HfSi2O6 (C222) by HSE06@PBE → theoretical lowest direct band-gap energy E_dir 6.902 eV